Simulation summary

With HSE06-D3(BJ)//r2SCAN+rVV10, we obtain for the etch step (*O)SiCl3 + HCl(g) + H2O(g) → *OH + H2O(g) + SiCl4(g) (HCl breaking the last Si-O back bond, with H2O as the proton's relay; once the site has reacted with 2 HCl) on α-cristobalite SiO2(101) surface with 4.9 single silanols/nm² (supercell cross-section 1.63 nm²) a theoretical gap of the thin slab with its surface states (before the step) of 7.49 eV, a highest occupied level of the slab (before the step, relative to vacuum) of -8.91 eV, a lowest unoccupied level of the slab (before the step, relative to vacuum) of -1.42 eV, a theoretical gap of the thin slab with its surface states (after the step, with any gaseous product gone) of 7.49 eV, a highest occupied level of the slab (after the step, with any gaseous product gone, relative to vacuum) of -8.87 eV and a lowest unoccupied level of the slab (after the step, with any gaseous product gone, relative to vacuum) of -1.38 eV. Calculations on the reaction O-H* + O-SiH3* → (O)2SiH2* + H2 (later ligand exchange; following O-H* + SiH3(NiPr2) → O-SiH3* + HNiPr2; the grafted Si is bonded to one O of the surface) on Si(100)-2×1 slab with one OH on every dimer atom on one side of the row and one H on every dimer atom on the other (slab area 1.18 nm² per cell) with HSE06-D3(BJ)//r2SCAN+rVV10 (remark: its k-points omit Γ, so the gap may be too wide) yield a theoretical gap of the thin slab with its surface states (before the step) of 1.99 eV, a highest occupied level of the slab (before the step, relative to vacuum) of -5.28 eV, a lowest unoccupied level of the slab (before the step, relative to vacuum) of -3.29 eV and a theoretical gap of the thin slab with its surface states (at the transition state) of 2.00 eV. With HSE06-D3(BJ)//r2SCAN+rVV10, we obtain for the etch step F2(g) → F (on a further Ge and a further Ge) + F (on the site's own Ge), with the surface's Ge-Ge parted (the first reaction of F2 near the Ge-Ge back bond of (*Ge)GeF3; once the site has reacted with 2 F2) on F-Ge(100) surface (2×1, 1 F on each dimer atom) (supercell cross-section 1.28 nm²) (remark: its k-points omit Γ, so the gap may be too wide) a theoretical gap of the thin slab with its surface states (before the step) of 1.82 eV, a highest occupied level of the slab (before the step, relative to vacuum) of -7.82 eV, a lowest unoccupied level of the slab (before the step, relative to vacuum) of -5.99 eV and a theoretical gap of the thin slab with its surface states (with the products adsorbed) of 1.86 eV. With r2SCAN+rVV10, we obtain for the etch step ClF3(g) → ClF (on 1 Si) + 2 F (each on 1 Si) (ClF3 breaking its Cl-F bond) on clean β-Si3N4(0001) surface (supercell cross-section 1.50 nm²) (remark: the surface is metastable, as it has a lower form) a theoretical gap of the thin slab with its surface states (before the step) of 2.87 eV and a theoretical gap of the thin slab with its surface states (with the products adsorbed) of 0.27 eV.